| compound | space group | system | theory | net spin on all the B atoms [electrons] | net spin on all the C atoms [electrons] | net spin on all the N atoms [electrons] |
|---|---|---|---|---|---|---|
| BN | F-43m, no. 216 | defect pair of carbon at the boron position and a boron-site vacancy, Q = -1, S = 1/2, point group ~Cs | r2SCAN on HSE06 geometries | -0.02 | 0.00 | 1.02 |